the aqueous cleavage of the Ti-O bond of Ti(OH)2F-OTi(OH)3 (a cluster model of TiO2) by OH⁻, 3 further explicit waters, etchant at 1 mol/L, hydrolysis | LC-ωPBE-D3(BJ)/SMD//B3LYP-D4 (remark: this method missed its lab check; the metal has fewer neighbors than in many solids, so may react far more easily than its film; the metal may hold too few waters; ωB97M-V's barriers on metals are below measured ones; forms with a further bridge, which can be much lower, were left out) | Gibbs energy barrier at 25 °C (largest rise from the reactants or any minimum reached first) 35.6 kJ/mol | log10 of the Eyring rate per bond in s⁻¹ (25 °C, 1 mol/L of etchant) 6.6
aqueous cleavage of the Ge-Ge bond of GeH3-GeH3 (a cluster model of germanium) by HF2⁻ with NH4⁺, with 3 additional explicit waters, etchant as a preformed complex at 1 M, direct adduct-free alternative to the lowest pathway located | PBE0-D3(BJ)/SMD//B3LYP-D4 (remark: this method missed its lab check; rough, as a constrained structure stands in for a saddle; ωB97M-V's barriers for Ge and SiGe are far above those from measured etch rates) | Gibbs energy barrier at 25 °C (largest rise from the reactants or any minimum reached first) 152.9 kJ/mol
the aqueous cleavage of the Si-O bond of Si(NH2)(OH)2-OSiH3 (a cluster model of silicon oxynitride) by OH⁻ with N(CH3)4⁺, 3 further explicit waters, etchant at 1 mol/L, its parts already together, associative path | ωB97M-V/C-PCM//B3LYP-D4 (remark: this method missed its lab check) | Gibbs energy barrier at 25 °C (largest rise from the reactants or any minimum reached first) 47.7 kJ/mol | log10 of the Eyring rate per bond in s⁻¹ (25 °C, 1 mol/L of preassociated etchant) 4.4
oxidation in aqueous solution of the Si-Si bond in Si(OH)F-Si on an edge of a ten-silicon-atom cage capped with H, mimicking a (100) face, by CH3C(O)OOH together with HF, 1 mol dm⁻³ preassociated etchant, 3 further water molecules treated explicitly, oxidation in more than one elementary step | ωB97M-V/SMD//B3LYP-D4 (remark: this method missed its lab check) | Gibbs energy barrier at 25 °C (largest rise from the reactants or any minimum reached first) 61.1 kJ/mol | log10 of the Eyring rate per bond in s⁻¹ (25 °C, 1 mol/L of preassociated etchant) 2.1
the aqueous cleavage of the Si-O bond of SiF3-OSn(OH)3 (a cluster model of a silicate of Sn) by acid hydrolysis with H3O⁺, 3 further explicit waters, etchant at 1 mol/L, associative path | r²SCAN-D4/SMD//B3LYP-D4 (remark: this method missed its lab check; a structure keeps a stray imaginary mode; the metal has fewer neighbors than in many solids, so may react far more easily than its film; the metal may hold too few waters; forms with a further bridge, which can be much lower, were left out) | Gibbs energy barrier at 25 °C (largest rise from the reactants or any minimum reached first) 33.3 kJ/mol | log10 of the Eyring rate per bond in s⁻¹ (25 °C, 1 mol/L of etchant) 7.0
Si–Ge bond cleavage in Si(GeH$_3$)(SiH$_3$)(OH)-GeH$_3$ (a cluster model of SiGe) by OH⁻ in aqueous solution, 3 additional explicit water molecules, 1 M etchant, direct pathway without an adduct, not the lowest path found | r²SCAN-D4/SMD//B3LYP-D4 (remark: this method missed its lab check; ωB97M-V's barriers for Ge and SiGe are far above those from measured etch rates) | Gibbs energy barrier at 25 °C (largest rise from the reactants or any minimum reached first) 61.2 kJ/mol
Si(NHSiH$_3$)$_2$(OH)-NHSiH$_3$ + CH3COOH in aqueous solution, Si-N bond cleavage (silicon nitride cluster model), with 3 extra explicit water molecules and 1 M etchant, via an associative route other than the lowest route identified | ωB97M-V/SMD//B3LYP-D4 (remark: this method missed its lab check; ωB97M-V's Si-N barriers are far below those from measured etch rates) | Gibbs energy barrier at 25 °C (largest rise from the reactants or any minimum reached first) 60.9 kJ/mol
cleavage of the Si-N bond in Si(NH$_2$)$_3$-NH$_2$ (a Si3N4 model cluster) by aqueous F⁻, associative pathway, 4 additional explicit waters, etchant concentration 1 mol/L | PBE0-D3(BJ)/SMD//B3LYP-D4 (remark: this method missed its lab check; ωB97M-V's Si-N barriers are far below those from measured etch rates) | Gibbs energy barrier at 25 °C (largest rise from the reactants or any minimum reached first) 55.2 kJ/mol | log10 of the Eyring rate per bond in s⁻¹ (25 °C, 1 mol/L of etchant) 3.1
cleavage of the Si–Si bond in the Si cluster model SiF$_3$-SiH$_2$SiH$_3$ by aqueous OH⁻, associative pathway, 3 additional explicit waters, etchant concentration 1 mol/L | ωB97M-V/C-PCM//B3LYP-D4 (remark: this method missed its lab check) | Gibbs energy barrier at 25 °C (largest rise from the reactants or any minimum reached first) 59.6 kJ/mol | log10 of the Eyring rate per bond in s⁻¹ (25 °C, 1 mol/L of etchant) 2.3
the aqueous cleavage of the Si-O bond of Si-OH at a corner of the cube Si8O12, whose other corners bear H (a cluster model of SiO2) by OH⁻, 3 further explicit waters, etchant at 1 mol/L, associative path | ωB97M-V/C-PCM//B3LYP-D4 (remark: this method missed its lab check) | Gibbs energy barrier at 25 °C (largest rise from the reactants or any minimum reached first) 64.0 kJ/mol | log10 of the Eyring rate per bond in s⁻¹ (25 °C, 1 mol/L of etchant) 1.6
scission of the B–O bond in the borosilicate glass model cluster B(OH)$_2$-OSi(OH)$_3$ by aqueous HF$_2$⁻, associative pathway, 6 additional explicit waters, etchant concentration 1 mol/L | PBE0-D3(BJ)/SMD//B3LYP-D4 (remark: this method missed its lab check) | Gibbs energy barrier at 25 °C (largest rise from the reactants or any minimum reached first) 35.0 kJ/mol | log10 of the Eyring rate per bond in s⁻¹ (25 °C, 1 mol/L of etchant) 6.7
the aqueous cleavage of the Ge-Si bond of GeH2(OH)-SiH3 (a cluster model of SiGe) by water (helped by H3PO4), 3 further explicit waters, etchant at 1 mol/L, direct path with no adduct | ωB97M-V/C-PCM//B3LYP-D4 (remark: this method missed its lab check; ωB97M-V's barriers for Ge and SiGe are far above those from measured etch rates) | Gibbs energy barrier at 25 °C (largest rise from the reactants or any minimum reached first) 188.3 kJ/mol | log10 of the Eyring rate per bond in s⁻¹ (25 °C, 1 mol/L of etchant) -20.2
aqueous Sn(OH)-OSnOH + H$_2$O$_2$ reaction (Sn–O cleaved, etchant O–O bond preserved, SnO cluster model), 3 further explicit waters, etchant at 1 mol/L, a second alternative to the lowest path found, a path on which the metal first binds the new group | ωB97M-V/SMD//B3LYP-D4 (remark: this method missed its lab check; the metal has fewer neighbors than in many solids, so may react far more easily than its film; the metal may hold too few waters; ωB97M-V's barriers on metals are below measured ones; forms with a further bridge, which can be much lower, were left out) | Gibbs energy barrier at 25 °C (largest rise from the reactants or any minimum reached first) 43.1 kJ/mol
the aqueous cleavage of the Si-Si bond of SiH2(OH)-SiH3 (a cluster model of silicon) by HF2⁻ with NH4⁺, 3 further explicit waters, etchant at 1 mol/L, its parts already together, an alternative to the lowest path found, associative path | r²SCAN-D4/SMD//B3LYP-D4 (remark: this method missed its lab check) | Gibbs energy barrier at 25 °C (largest rise from the reactants or any minimum reached first) 82.5 kJ/mol
cleavage of the Zn–S bond by H$_3$PO$_4$ in water for the Zn(OH)(H$_2$O)$_2$-SH cluster model of ZnS, explicit solvation by 3 further H2O, 1 mol dm⁻³ etchant, mechanism in which the metal first coordinates the new ligand | ωB97M-V/C-PCM//B3LYP-D4 (remark: this method missed its lab check; the metal has fewer neighbors than in many solids, so may react far more easily than its film; the metal may hold too few waters; ωB97M-V's barriers on metals are below measured ones) | Gibbs energy barrier at 25 °C (largest rise from the reactants or any minimum reached first) 53.0 kJ/mol | log10 of the Eyring rate per bond in s⁻¹ (25 °C, 1 mol/L of etchant) 3.5
H$_3$O⁺-assisted In–As bond oxidation by H$_2$O$_2$ in aqueous solution for the In(OH)$_2$(H$_2$O)-AsH$_2$ cluster model of InAs, 3 further explicit waters, etchant at 1 mol/L, its parts already together, a second alternative to the lowest path found, multistep oxidation | PBE0-D3(BJ)/SMD//B3LYP-D4 (remark: this method missed its lab check; the metal has fewer neighbors than in many solids, so may react far more easily than its film; the metal may hold too few waters; ωB97M-V's barriers on metals are below measured ones) | Gibbs energy barrier at 25 °C (largest rise from the reactants or any minimum reached first) 107.6 kJ/mol
water-induced splitting of the Si–N linkage of SiF$_3$-NHSi(NH$_2$)$_3$ (a molecular model of silicon nitride) in aqueous media, associative pathway in pure water, 3 extra explicit H2O | ωB97M-V/C-PCM//B3LYP-D4 (remark: this method missed its lab check; ωB97M-V's Si-N barriers are far below those from measured etch rates) | Gibbs energy barrier at 25 °C (largest rise from the reactants or any minimum reached first) 56.9 kJ/mol | log10 of the Eyring rate per bond in s⁻¹ (25 °C, in pure water) 2.8
Si-H bond scission in Si(SiH$_3$)$_2$F-H by OH⁻ and N(CH$_3$)$_4$⁺ in aqueous solution (model of silicon), 3 more waters included explicitly, 1 mol dm⁻³ etchant with its components already associated, proceeds associatively, not by the lowest path found | r²SCAN-D4/SMD//B3LYP-D4 (remark: this method missed its lab check; rough, as a constrained structure stands in for a saddle) | Gibbs energy barrier at 25 °C (largest rise from the reactants or any minimum reached first) 42.3 kJ/mol
aqueous oxidation of the Si-Sb bond of SiH2(OH)-SbH2 (a cluster model of antimony-doped silicon) by H2O2 with HCl, microsolvated with 3 more H2O, 1 mol/L etchant, pre-formed etchant complex, alternative route, oxidation in several steps | r²SCAN-D4/SMD//B3LYP-D4 (remark: this method missed its lab check; rough, as a constrained structure stands in for a saddle) | Gibbs energy barrier at 25 °C (largest rise from the reactants or any minimum reached first) 43.5 kJ/mol
hydrolysis of the Si–Ge bond in the SiGe cluster model SiF$_3$-Ge(GeH$_3$)$_3$ by H2O in aqueous solution, associative pathway in pure water, 3 extra explicit H2O | r²SCAN-D4/SMD//B3LYP-D4 (remark: this method missed its lab check; ωB97M-V's barriers for Ge and SiGe are far above those from measured etch rates) | Gibbs energy barrier at 25 °C (largest rise from the reactants or any minimum reached first) 64.7 kJ/mol | log10 of the Eyring rate per bond in s⁻¹ (25 °C, in pure water) 1.5
reaction [Al(OH)$_3$–NH$_2$]⁻(aq) + H$_3$PO$_4$(aq) (Al–N cleavage, cluster model of AlN in alkali), explicit solvation by 3 further H2O, 1 mol dm⁻³ etchant, mechanism in which the metal first coordinates the new ligand | ωB97M-V/C-PCM//B3LYP-D4 (remark: this method missed its lab check; the metal has fewer neighbors than in many solids, so may react far more easily than its film; the metal may hold too few waters; ωB97M-V's barriers on metals are below measured ones) | Gibbs energy barrier at 25 °C (largest rise from the reactants or any minimum reached first) 13.9 kJ/mol | log10 of the Eyring rate per bond in s⁻¹ (25 °C, 1 mol/L of etchant) 10.4
H$_2$O$_2$ cleavage of the Si–N bond in Si(OH)$_3$–N(SiH$_3$)$_2$ (Si3N4 cluster model) in aqueous solution, without O–O bond scission, associative pathway, 3 additional explicit waters, etchant concentration 1 mol/L | PBE0-D3(BJ)/SMD//B3LYP-D4 (remark: this method missed its lab check; ωB97M-V's Si-N barriers are far below those from measured etch rates) | Gibbs energy barrier at 25 °C (largest rise from the reactants or any minimum reached first) 97.2 kJ/mol | log10 of the Eyring rate per bond in s⁻¹ (25 °C, 1 mol/L of etchant) -4.2
F⁻-induced Si-N bond rupture with NH$_4$⁺ present in the Si(CH$_3$)(OH)$_2$-NHSiH$_3$ cluster model of SiCN in aqueous media, 3 more waters included explicitly, 1 mol dm⁻³ etchant with its components already associated, proceeds associatively | r²SCAN-D4/SMD//B3LYP-D4 (remark: this method missed its lab check; ωB97M-V's Si-N barriers are far below those from measured etch rates) | Gibbs energy barrier at 25 °C (largest rise from the reactants or any minimum reached first) 54.5 kJ/mol | log10 of the Eyring rate per bond in s⁻¹ (25 °C, 1 mol/L of preassociated etchant) 3.2
the aqueous cleavage of the Si-N bond of Si(OH)2F-NHSiH3 (a cluster model of silicon nitride) by HF2⁻ with NH4⁺, 3 further explicit waters, etchant at 1 mol/L, its parts already together, associative path | PBE0-D3(BJ)/SMD//B3LYP-D4 (remark: this method missed its lab check; ωB97M-V's Si-N barriers are far below those from measured etch rates) | Gibbs energy barrier at 25 °C (largest rise from the reactants or any minimum reached first) 44.0 kJ/mol | log10 of the Eyring rate per bond in s⁻¹ (25 °C, 1 mol/L of preassociated etchant) 5.1